Task: estimate the r2SCAN meta-GGA result for CsKAgF5 (Pmm2, orthorhombic) (2/2 superlattice).
Answer: average distance between K and its 10 nearest neighbours 2.980 angstrom